DFT results

compound & space group & system & functional & remark & Fermi-level DOS per atom [states/(eV atom)] \\
\hline
titanium disilicide & Fddd & freestanding [001]-oriented nanowire, 1.28 nm in diameter,, axes chosen so that a < b < c, 78-atom Ti26Si52 repeat unit & r2SCAN & partly reconstructed from the ideal cut; magnetic here, unlike the bulk, perhaps spuriously; functionals differ widely on its moments & 0.245 \\